Calculated properties

Compound & Symmetry & Method & Result \\
\hline
In1 Pt2 Sb1 Ti2 & I-42d, #122 & r²SCAN shifted to the HSE06 gap & ordinary refractive index at 589 nm 7.28; n_c(589 nm) 7.35 \\
stage-1 RbC₈ & - & r2SCAN & bulk modulus K 105 GPa \\
Nb1 S8 Ta1 W2 & Pmm2, #25 & r²SCAN+rVV10 & minimum tungsten–sulfur bond distance d_min 2.41 Å; minimum tantalum–sulfur bond distance d_min 2.44 Å; minimum niobium–sulfur bond distance d_min 2.45 Å \\
Ga2 Ni2 Zr1 & P4/nmm, #129 & r2SCAN & C_abs/V of a small sphere in water (400–700 nm) 17 μm²/μm³; C_abs/V of a small sphere in water (700–1350 nm) 6.4 μm²/μm³ \\
HfTi2NiRh2Al3 & Amm2 & r2SCAN & C_abs/V of a small sphere in water (400–700 nm) 12 μm²/μm³; C_abs/V of a small sphere in water (700–1350 nm) 3.7 μm²/μm³ \\
Cs1 Mo3 Te3 & P6₃/m, #176 & r²SCAN+rVV10 & daylight transmission at 10 nm thickness 37 %; width of the hyperbolic frequency range 0.31 eV; interband ε_2 averaged over 800–2500 nm 1.3 \\
As1 Mn1 Pt5 & P4/mmm, #123 & r2SCAN & width of the hyperbolic frequency range 0.00 eV; interband ε_2 averaged over 800–2500 nm 32 \\
Co2 Ge2 Mg1 & I4/mmm, #139 & r2SCAN & density of states at the Fermi energy 0.38 per eV per atom \\